Ge(100)-(2×1), with one OH and one H on each dimer, and every OH on the same side of the row, C atom (in C6H18HfN3; bonded to 3 H and N; one of 6 alike) of the adsorbed product of the step O-H* + Hf(NMe2)4 → O-Hf(NMe2)3* + HNMe2, coverage 0.78 per nm² by HSE06 ΔSCF on r2SCAN+rVV10 geometries (remark: not checked against measurements; the product may have lower forms) => C 1s XPS chemical shift vs. C bonded to 3 H and one N in gaseous tetrakis(dimethylamido)hafnium -0.72 eV
Pt on Ag(111) in pseudomorphic registry by r2SCAN+rVV10 => film strain from lattice mismatch, own FCC (111) reference (+ = tensile, − = compressive) 3.9 %
H atom loss from gas-phase AsH(CF3)⁻ to give As(CF3)⁻ by ωB97M-V//ωB97X-D3(BJ) (remark: not checked against measurements) => fragmentation energy at 0 K 3.10 eV
gas-phase electron–TaF(OH) collision process yielding the Ta(OH)⁺ fragment ion, a neutral F atom and 2 free electrons by CCSD(T)//ωB97X-D3(BJ) (remark: not checked against measurements; a ground state's spin is unsure) => thermochemical threshold at 0 K 13.56 eV
am-HfO2 with 6.7 F per nm² of surface, reaction Hf(OCH3)* + 3 F* → Hf vacancy + HfF3(OCH3)(g) at a top Hf atom (originally bonded to 5 F and 1 O), 1.19 nm² supercell by HSE06-D3(BJ)//r2SCAN+rVV10 (remark: not checked against measurements; one patch of a glass that a learned potential made; the surface is metastable, as it has a lower form) => energy required for desorption of the etch product 4.32 eV
a shorted capacitor of polar (Pca21) Hf0.5Zr0.5O2 (001) between W-ended WN(0001) electrodes, 8 cation planes thick, ordered alloy, NiAs-type WN strained to fit the film, abrupt single-domain model, polarization counted from cubic fluorite, planes counted from the interface that the polarization points away from by r2SCAN+rVV10 (remark: not checked against measurements; the electrode is strained by up to 7.2%) => average cation Bader charge in cation layer 7 2.66 e, average cation Bader charge in cation layer 8 2.32 e
complex of one oxygen vacancy and 2 hydrogen atoms near the a-Al2O3/a-InGa3Zn2O8 interface, d_int = 1.1 Å (in a-InGa3Zn2O8, from interface #1) by DFT-r2SCAN (remark: one site in one model; the passivant doesn't stay bonded at the defect; this method missed its lab check) => O-H bond distance, charge state +4 0.992 Å, harmonic O-H stretch wavenumber, charge state +4 3122 cm-1, anharmonic O-H stretch vibration wavenumber, q = +4 2752 cm-1, harmonic ω(O-D) at charge state +4 2273 cm-1, anharmonic O-D stretching frequency, charge state +4 2080 cm-1
Cu2O(100) with 5.6 bridging OH per nm² (a model of copper's native oxide), carrying the product of O-H* + Ru(PhEt)(Et-chd) → O-Ru(PhEt)(Et-chd·H)*, reaction Ru(PhEt)(Et-chd·H)* + H2 → RuH(PhEt)(Et-chd·H)* + H* (with that H on an atom that held the fragment), 1.43 nm² slab cell, gas phase at 10 Pa by transition-state theory on r2SCAN+rVV10 (remark: not checked against measurements; a by-product's leaving isn't counted; a lower path may exist; a product has no bond to the surface, and might desorb; other bonds change too; with estimated vibrations) => log10 of the net rate per site in s⁻¹ at 150 °C, ignoring competing reactions -10.6, log10 of the net rate per site in s⁻¹ at 250 °C, ignoring competing reactions -7.9, log10 of the net rate per site in s⁻¹ at 350 °C, ignoring competing reactions -5.9, log10 of the net rate per site in s⁻¹ at 450 °C, ignoring competing reactions -4.8
formation of [Ta(SO4)(OH)3(H2O)2] from [TaO(OH)3(H2O)2], HSO4⁻ and H⁺ in aqueous solution with release of H2O, ligand, in any protonation state: sulfate by ωB97M-V/SMD//B3LYP-D4 with 12 explicit outer waters plus a DLPNO-CCSD(T) correction found without them (remark: not checked against measurements, and ωB97M-V/SMD's mean absolute error on binding constants is 1.8 log units) => log10(Keq) at T = 25 °C 0.2
gas-phase reaction SnCl3(OiPr) → SnCl3(OH) + propene by PBE0-D3(BJ) (remark: not checked against measurements) => enthalpy change of the reaction at 298 K 73.8 kJ/mol, ΔS of reaction at T = 298 K and p = 1 bar 191 J/(mol K)
SiH4* → SiH3* + H* on the Sc/Si-terminated ScSi(010) surface (lattice constants c < a < b) by RPBE//rev-vdW-DF2 => barrier height from the adsorbed reactant to the transition state 0.31 eV, Ea,app (from the gas-phase reactant) -0.32 eV
amorphous SiO2 on (010) β-Ga2O3, O atom (bonded to 3 Ga at 1.79 to 1.94 Å; 1.0 Å into the β-Ga2O3 from the interface) in a stack by DFT-HSE06 (remark: one small model of the interface) => ground-state intrinsic atomic orbital charge q_IAO of O -0.78 e
the reaction RuCl2(CO)2* → RuCl2(CO)* + CO* on Ru(0001) precovered with 9.8 O per nm², 1.02 nm² cell by rev-vdW-DF2 (remark: this method puts whole depositions too far uphill; the layer rearranges into a higher form than its reference, and a lower one may exist) => ΔE_rxn (species adsorbed separately) -0.24 eV
the reaction HI* + O* → OH* + I* on Ru/Si-terminated CsCl-type RuSi(110) by r2SCAN+rVV10//rev-vdW-DF2 (remark: the same calculation in rev-vdW-DF2 missed its lab check; no saddle was found on the path) => barrier along the proposed path, relative to the separately adsorbed reactants 0.06 eV
first transition state in the aqueous cleavage of the Ge-O bond of Ge(OH)2F-OSiH3 (a cluster model of SiGe's oxide) by HF with H3O⁺, 3 further explicit waters, etchant at 1 mol/L, its parts already together, associative path; at this point: Ge-F forms and H transfer by B3LYP-D4/C-PCM => germanium–oxygen separation along the bond to the leaving group 1.747 Å, abs(ν_imag) 133 cm-1, forming Ge–F bond distance 2.439 Å, bond angle between the attacking and departing groups 81 degrees
the gas-phase ion-pair formation e⁻ + GeH3I → GeH3⁺ + I⁻ + e⁻ by PBE0-D3(BJ)//ωB97X-D3(BJ) (remark: not checked against measurements) => thermochemical threshold at 0 K 7.90 eV
CH3F adsorbed on α-cristobalite SiO2(101) with 2.4 –OSi(CH3)3 and 2.4 –OH per nm², molecular adsorption, coverage 0.61 nm⁻² by r2SCAN+rVV10 (remark: one of several forms of this termination) => closest H···F hydrogen-bonding contact, surface O-H as donor 1.83 Å, largest Δr(C–F) upon adsorption 0.020 Å, largest Δr(C–H) upon adsorption -0.002 Å
MnP-type PtSi(010) / 4 atomic planes of hcp Ru(0001) / MnP-type PtSi(010) junction, films in order from the bottom, supercell of 3/16/3 surface cells, strained ≤ 3.1% to match, close-packed rows of each film at 8° then 8° to those of the film below by RPBE (remark: the same calculation in r2SCAN missed its lab check; an idealized interface; a lower structure may exist) => work of adhesion of the interface between Ru and the upper PtSi 2.79 J/m²
3C-carborundum [F-43m, cubic], silicon-site magnesium, [defect] = 1×10²⁰ cm⁻³, q = -2, ignoring scattering from mobile carriers by PBEsol (partly with r2SCAN force constants) + T-matrix and Boltzmann transport (remark: the same calculation in r2SCAN missed its lab check on dopants that give free carriers; the defect's scattering is probably a little low; may not be converged in the phonon mesh) => reduction in lattice thermal conductivity at room temperature 34 %, defect contribution to the thermal resistivity at room temperature 1.1 m K/kW
fragmentation of adsorbed SiBr2CH3 into CH3 and SiBr2 adspecies on Si-terminated t-WSi2(112) by rev-vdW-DF2 (remark: not checked against measurements) => ΔE_rxn (species adsorbed separately) -0.27 eV
Si-terminated ZrSi2(021) with one Si atom in the surface plane replaced by Pt, axes c < a < b by r2SCAN+rVV10 on rescaled rev-vdW-DF2 geometries (remark: the same calculation in rev-vdW-DF2 missed its lab check on pure metals) => formation energy of substitutional Pt on the Si site (referenced to the elemental solids) 0.13 eV, E_segr from a like site at 5.6 Å depth to this site (negative if exothermic) -0.23 eV
free-standing pristine monolayer 1T-HfS2 by r2SCAN+rVV10 => energy of the highest occupied state referenced to the vacuum level -6.69 eV, E_LUMO vs. vacuum -5.09 eV
amorphous Ga-Zn mixed oxide with a molar Ga-to-Zn ratio of 1:2, O atom (bonded to 2 Ga and 1 Zn; 2.01 Å from the defect) at interstitial H (charge +1; as a hydroxyl; nearest metals Zn at 2.5 Å, Zn at 2.7 Å, Zn at 2.8 Å, Ga at 2.8 Å and Ga at 3.1 Å) by DFT-r2SCAN (remark: not checked against measurements; a learned potential made the glass; includes a lasting rearrangement of the glass; without the cell's charged background, about 0.2 eV higher per unit of positive charge; with the core hole its sign may differ) => O 1s binding energy shift in the initial-state approximation, relative to the O mean in the pristine film 0.18 eV, initial-state O 1s core-level shift (CLS) from the same atom's binding energy in the pristine structure 0.34 eV
HfO2 + 12.5 at.% Nd (cation basis), orthorhombic Pbca, antipolar, with 3.12% of O sites empty to balance the dopant charge, cell and ions relaxed to zero stress, single Hf28Nd4O62 SQS cell by r2SCAN+rVV10 => average volume per cation 34.14 Å^3
amorphous In-Ga mixed oxide with a molar In-to-Ga ratio of 3:1, In atom (bonded to 6 O at 2.04 to 2.29 Å), defect-free quenched configuration #1 by DFT-r2SCAN (remark: such values missed their lab check, which had only other elements; a learned potential made the glass) => ¹¹⁵In nuclear quadrupole coupling constant (C_Q) -209 MHz, quadrupole asymmetry parameter η 0.34
CH3NHC on Co(0001) by rev-vdW-DF2 => net atoms-in-molecules (AIM) charge of the adsorbate -0.27 e, adsorption-induced work function change at a coverage of one adsorbate per 0.85 nm² -1.11 eV, largest harmonic frequency of the adsorbed species 3433 cm-1
BaSnO3 perovskite, pseudomorphic (110) layer, equibiaxial strain 0%, crystal symmetry C2/m, pseudocubic axis convention a ≤ b by DFT (LDA) (remark: not checked against measurements; its symmetry isn't settled) => lattice parameter a 4.083 Å, cell length b 4.088 Å, c lattice parameter 4.085 Å, V/f.u. 68.18 Å^3, mean octahedron–anion–octahedron bond angle 176.3 degrees
C–Fe pair (neutral atoms, isolated), vs. Ecm, classical scattering on the repulsive part of V(r), lowest state found by scalar-relativistic ωB97M-V (remark: not checked against measurements) => MTCS at 100 eV 1.77 Å², MTCS at 300 eV 1.06 Å², MTCS at 1000 eV 0.491 Å², MTCS at 3000 eV 0.201 Å²
loss of one O atom from adsorbed MoO2I2 to the Mo(110) surface, leaving MoOI2* and O* by harmonic transition-state theory on optB88-vdW//rev-vdW-DF2 (remark: the same calculation in rev-vdW-DF2 missed its lab check on barriers; it probably has a faster way to split) => log10(kf/s⁻¹) at 200 °C 8.7, log10(kf/s⁻¹) at 300 °C 9.4, log10(kf/s⁻¹) at 400 °C 10.0, log10 kb (s⁻¹ per site, unit coverages) at 300 °C 6.3, base-10 logarithm of the reactive sticking coefficient at 300 °C 0.0
gas-phase dissociation Ga(O)Me → GaO + CH3 by PBE0-D3(BJ)//ωB97X-D3(BJ) (remark: not checked against measurements) => BDE(0 K) 2.83 eV
amorphous In-Ga-Zn-O (In:Ga:Zn = 3:1:2), In atom (neighbours O at 2.02, 2.09, 2.14 and 2.21 Å; H at 1.81 Å; nearest metal Zn at 3.01 Å; 1.81 Å from the defect) at an O vacancy holding two H (charge +2; as one H on metal and a hydroxyl; the missing O was bonded to 4 In; nearest metals In at 2.0 Å, In at 2.2 Å, In at 2.3 Å, In at 2.5 Å and Ga at 3.5 Å) by DFT-r2SCAN (remark: not checked against measurements; a learned potential made the glass; includes a lasting rearrangement of the glass; without the cell's charged background, about 0.2 eV higher per unit of positive charge; with the core hole its sign may differ) => In 1s binding energy shift in the initial-state approximation, relative to the In mean in the pristine film 0.25 eV, initial-state In 1s core-level shift (CLS) from the same atom's binding energy in the pristine structure 0.46 eV
Ga2O3 with an amorphous structure, O atom (bonded to 3 Ga; 3.96 Å from the defect) at interstitial H (charge +1; as a hydroxyl; nearest metals Ga at 2.5 Å, Ga at 2.7 Å, Ga at 2.8 Å, Ga at 2.8 Å and Ga at 2.8 Å) by DFT-r2SCAN (remark: not checked against measurements; a learned potential made the glass; without the cell's charged background, about 0.2 eV higher per unit of positive charge; with the core hole its sign may differ) => O 1s binding energy shift in the initial-state approximation, relative to the O mean in the pristine film 0.32 eV, initial-state O 1s core-level shift (CLS) from the same atom's binding energy in the pristine structure 0.04 eV